DFT results

At the DFT (LDA) level, ZrTiSe6 (space group Pm) (remark: doubtful: it includes the strain energy of another functional's geometry) shows an energy relative to the composition-weighted average of ZrSe₃ and TiSe₃ in their P21/m forms of 12.83 meV atom⁻¹.